Calculated properties

Q: What does r2SCAN give for Ir on In's site in InAlP2 [P-4m2] (remark: the spin is unsure)?
A: The number of unpaired electrons in the +2 charge state is 0.0, the number of unpaired electrons in the +1 charge state is 1 and the local magnetic moment on the Ir atom in charge state +1, within its PAW sphere is 0.40 μB.

Q: What does r²SCAN+rVV10 give for the carbon interstitial (C_i) in ordered Ga0.5Al0.5Sb [No. 115] (alloy with ordered site occupancies) (remark: the spin is unsure; a lower state may be missing)?
A: The number of unpaired electrons in the +1 charge state is 1, the number of unpaired electrons in the 0 charge state is 2, the number of unpaired electrons in the -1 charge state is 1, the number of unpaired electrons in the -2 charge state is 0.0, the local magnetic moment on the C atom in charge state +1, within its PAW sphere is 0.35 μB and the local magnetic moment on the C atom in charge state 0, within its PAW sphere is 0.38 μB.

Task: estimate the r2SCAN result for a lithium atom occupying a barium lattice site (LiBa) in rhombohedral BaTiO3 [No. 160].
Answer: number of unpaired electrons in the +3 charge state 0.0, number of unpaired electrons in the +2 charge state 1, number of unpaired electrons in the -1 charge state 0.0 and local magnetic moment on the Li atom in charge state +2, within its PAW sphere 0.00 μB

Task: estimate the r²SCAN+rVV10 result for a cobalt atom occupying a magnesium lattice site (CoMg) in ordered Mg0.75Cd0.25Te [No. 215] (alloy with ordered site occupancies).
Answer: number of unpaired electrons in the +1 charge state 4, number of unpaired electrons in the 0 charge state 3, number of unpaired electrons in the -1 charge state 2, local magnetic moment on the Co atom in charge state +1, within its PAW sphere 2.51 μB, local magnetic moment on the Co atom in charge state 0, within its PAW sphere 2.41 μB and local magnetic moment on the Co atom in charge state -1, within its PAW sphere 1.86 μB